Computed values

Compound; Case; Method; Remark; Result
amorphous Si3N4 with 4.3 NH2 and 4.3 NH per nm², carrying the product of Mo(CO)6 → Mo(CO)5* + CO; reaction Mo(CO)5* + H2 → Mo(CO)5(H2) (which leaves the surface), 1.16 nm² cell, gas at 10 Pa; transition-state theory on HSE06-D3(BJ)//r2SCAN+rVV10; "not checked against measurements; its edge-sharing tetrahedra may be unusually reactive; one patch of a glass that a learned potential made; the slab has a lower form"; "Arrhenius activation energy referenced to the adsorbed state at 250 °C 1.02 eV; lg(k/s⁻¹) for the reaction starting from the adsorbed state, 250 °C 1.9; log10 of the back-reaction rate constant in s⁻¹ at 250 °C 9.3; E_a for desorption of the gaseous product (Arrhenius, 250 °C) 0.67 eV; log10(k_des/s⁻¹) of the gaseous product at 250 °C 11.8; log10 of the probability of reaction per gas-surface collision at 250 °C -10.7"
dried a-SiO2 with strained, exposed Si sites and 1.4 free OH/nm²; reaction BCl3 → BCl2* + Cl* (opening one of the surface's Si-O bonds), 1.45 nm² cell, gas at 10 Pa; transition-state theory on ωB97M-V//r2SCAN+rVV10; "r2SCAN+rVV10 missed its lab check on sticking probabilities; one patch of a glass that a learned potential made; the slab has a lower form"; "Arrhenius activation energy referenced to the adsorbed state at 250 °C 0.33 eV; lg(k/s⁻¹) for the reaction starting from the adsorbed state, 250 °C 10.1; log10 of the back-reaction rate constant in s⁻¹ at 250 °C -1.3; base-10 logarithm of the per-site forward rate in s⁻¹ at 250 °C, assuming no reverse reaction 3.1"
amorphous Al2O3 surface bearing 7.2 OH groups per nm²; reaction O-H* + SiMe2(NMe2)2 → O-SiMe2(NMe2)* + HNMe2 (SiMe2(NMe2)2 = bis(dimethylamino)dimethylsilane), 1.11 nm² cell, gas at 10 Pa; transition-state theory on ωB97M-V//r2SCAN+rVV10; "r2SCAN+rVV10 missed its lab check on sticking probabilities; a higher saddle may lie on the way; one patch of a glass that a learned potential made; the slab has a lower form"; "Arrhenius activation energy referenced to the adsorbed state at 250 °C 0.91 eV; lg(k/s⁻¹) for the reaction starting from the adsorbed state, 250 °C 2.9; log10 of the back-reaction rate constant in s⁻¹ at 250 °C 11.1; log10 of the probability of reaction per gas-surface collision at 250 °C -4.9"
amorphous HfO2 surface bearing 6.7 OH groups per nm²; reaction O-H* + RuO4 → O-RuO3(OH)*, 1.19 nm² cell, gas at 10 Pa; transition-state theory on optB88-vdW//r2SCAN+rVV10; "r2SCAN+rVV10 missed its lab check on sticking probabilities; a structure isn't fully relaxed; one patch of a glass that a learned potential made"; "Arrhenius activation energy referenced to the adsorbed state at 250 °C 1.30 eV; lg(k/s⁻¹) for the reaction starting from the adsorbed state, 250 °C -1.1; base-10 logarithm of the per-site forward rate in s⁻¹ at 250 °C, assuming no reverse reaction -5.5"
clean ruthenium (0001) surface; "reaction Ru(dmpd)2 → C14H21Ru* + H* (by C-H scission; Ru(dmpd)2 = bis(2,4-dimethylpentadienyl)ruthenium) at a full inhibitor layer of aniline (bound by aniline → C6H6N* + ½ H2; 1.9 per nm²), 1.57 nm² cell, gas at 10 Pa"; transition-state theory on r2SCAN+rVV10; "not checked against measurements; with estimated vibrations"; "Arrhenius activation energy referenced to the adsorbed state at 250 °C 0.74 eV; log10 of the first-order pre-exponential factor for reaction of the adsorbed species in s⁻¹ at 250 °C 12.3; lg(k/s⁻¹) for the reaction starting from the adsorbed state, 250 °C 5.2; log10 of the back-reaction rate constant in s⁻¹ at 250 °C 4.3; log10 of the probability of reaction per gas-surface collision at 250 °C -4.0"
clean copper (111) surface; "reaction [C2H5S]* + HfCp(NMe2)3 → NMe2* + [C2H5S]Hf(C5H5)(NMe2)2 (HfCp(NMe2)3 = (cyclopentadienyl)tris(dimethylamido)hafnium) at a full inhibitor layer of ethanethiol (bound by EtSH → C2H5S* + ½ H2; 6.1 per nm²), 1.48 nm² cell, gas at 10 Pa"; transition-state theory on r2SCAN+rVV10; "not checked against measurements; a higher saddle may lie on the way; a surface atom is drawn up, over an unknown barrier; an inhibitor lifts off the surface, over an unknown barrier; an unconfirmed saddle; with estimated vibrations"; "Arrhenius activation energy referenced to the adsorbed state at 250 °C 2.65 eV; log10 of the first-order pre-exponential factor for reaction of the adsorbed species in s⁻¹ at 250 °C 9.8; lg(k/s⁻¹) for the reaction starting from the adsorbed state, 250 °C -15.8; log10 of the back-reaction rate constant in s⁻¹ at 250 °C 12.8; log10 of the probability of reaction per gas-surface collision at 250 °C -30.8"
hydroxylated m-ZrO2(-111) with 4.5 × 10¹⁴ bridging OH/cm²; "reaction O-H* + Ru(EtCp)2 → O-Ru(EtCp)* + EtCpH (Ru(EtCp)2 = bis(ethylcyclopentadienyl)ruthenium) at a full inhibitor layer of trimethoxy(propyl)silane (bound by Si(nPr)(OMe)3 + H* → SiC5H13O2* + CH4O; 2.3 per nm²), less one molecule per cell,, 1.33 nm² cell, gas at 10 Pa"; transition-state theory on HSE06-D3(BJ)//r2SCAN+rVV10; "not checked against measurements; with estimated vibrations"; "Arrhenius activation energy referenced to the adsorbed state at 250 °C 3.05 eV; lg(k/s⁻¹) for the reaction starting from the adsorbed state, 250 °C -16.9; log10 of the back-reaction rate constant in s⁻¹ at 250 °C 9.2; log10 of the probability of reaction per gas-surface collision at 250 °C -23.0"
clean platinum (111) surface; "reaction MoCl5 → MoCl4* + Cl* at a full inhibitor layer of 3-hexyne (bound by hexyne → C6H9* + ½ H2; 3.0 per nm²), less one molecule per cell,, 1.67 nm² cell, gas at 10 Pa"; transition-state theory on optB88-vdW//r2SCAN+rVV10; "not checked against measurements; an unconfirmed saddle; with estimated vibrations"; "Arrhenius activation energy referenced to the adsorbed state at 400 °C 0.80 eV; lg(k/s⁻¹) for the reaction starting from the adsorbed state, 400 °C 7.2; log10 of the back-reaction rate constant in s⁻¹ at 400 °C 10.1; base-10 logarithm of the per-site forward rate in s⁻¹ at 400 °C, assuming no reverse reaction 4.1"
TiN(111), with a full layer of O in the places of the next N, and H on one O in three; reaction OH* + AcOH → OAc* + H2O (AcOH = acetic acid), 0.93 nm² cell, gas at 10 Pa; transition-state theory on r2SCAN+rVV10; "this method missed its lab check on sticking probabilities; a lower path may exist; the saddle may be that of another motion"; "Arrhenius activation energy referenced to the adsorbed state at 250 °C 2.57 eV; log10 of the first-order pre-exponential factor for reaction of the adsorbed species in s⁻¹ at 250 °C 12.2; lg(k/s⁻¹) for the reaction starting from the adsorbed state, 250 °C -12.5; log10 of the back-reaction rate constant in s⁻¹ at 250 °C -10.0; log10 of the probability of reaction per gas-surface collision at 250 °C -21.1"
clean molybdenum (110) surface; "reaction MoOF4 → MoOF3* + F* at a full inhibitor layer of butanethiol (bound by BuSH → C4H9S* + ½ H2; 5.9 per nm²), 1.54 nm² cell, gas at 10 Pa"; transition-state theory on rev-vdW-DF2//r2SCAN+rVV10; "not checked against measurements; from a constrained structure, not a true saddle; its electronic state is in doubt; the adsorbed precursor is ionized, so this holds only at about one per cell; the inhibitors move aside, over an unknown barrier; the top may be a constrained point on the way into the layer; with estimated vibrations"; "Arrhenius activation energy referenced to the adsorbed state at 400 °C 1.86 eV; lg(k/s⁻¹) for the reaction starting from the adsorbed state, 400 °C -1.7; base-10 logarithm of the per-site forward rate in s⁻¹ at 400 °C, assuming no reverse reaction -6.8"
amorphous MoO3 with an OH density of 4.1 nm⁻², as a model of native Mo oxide; "reaction O-H* + MoCl5 → O-MoCl4* + HCl at a full inhibitor layer of 3-hexyne (bound by hexyne + H* → C6H11*; 2.7 per nm²), 1.46 nm² cell, gas at 10 Pa"; transition-state theory on optB88-vdW//r2SCAN+rVV10; "not checked against measurements; a higher saddle may lie on the way; from a constrained structure, not a true saddle; one patch of a glass that a learned potential made; the products lie above the transition state; with estimated vibrations"; "Arrhenius activation energy referenced to the adsorbed state at 400 °C 0.80 eV; lg(k/s⁻¹) for the reaction starting from the adsorbed state, 400 °C 8.2; log10 of the probability of reaction per gas-surface collision at 400 °C -3.7"
clean tungsten (110) surface; "reaction Mo(PhEt)2 → C16H19Mo* + H* (by C-H scission; Mo(PhEt)2 = bis(ethylbenzene)molybdenum) at a full inhibitor layer of butanethiol (bound by BuSH → C4H9* + S* + ½ H2; 2.7 per nm²), 1.48 nm² cell, gas at 10 Pa"; transition-state theory on rev-vdW-DF2//r2SCAN+rVV10; "not checked against measurements; an unconfirmed saddle; the inhibitors move aside, over an unknown barrier; with estimated vibrations"; "Arrhenius activation energy referenced to the adsorbed state at 250 °C 1.09 eV; lg(k/s⁻¹) for the reaction starting from the adsorbed state, 250 °C 1.2; log10 of the back-reaction rate constant in s⁻¹ at 250 °C 5.1"
Cu2O(100) with 5.6 bridging OH per 100 Å² (model for the native oxide on copper); "reaction O-H* + MoCl5 → O-MoCl4* + HCl at a full inhibitor layer of (dimethylamino)trimethylsilane (bound by SiMe3(NMe2) + H* → SiC3H9* + C2H7N; 2.8 per nm²), less one molecule per cell,, 1.43 nm² cell, gas at 10 Pa"; transition-state theory on r2SCAN+rVV10; "not checked against measurements; with estimated vibrations"; "Arrhenius activation energy referenced to the adsorbed state at 400 °C 1.12 eV; log10 of the first-order pre-exponential factor for reaction of the adsorbed species in s⁻¹ at 400 °C 12.9; lg(k/s⁻¹) for the reaction starting from the adsorbed state, 400 °C 4.5; log10 of the back-reaction rate constant in s⁻¹ at 400 °C 10.4; log10 of the probability of reaction per gas-surface collision at 400 °C 0.0"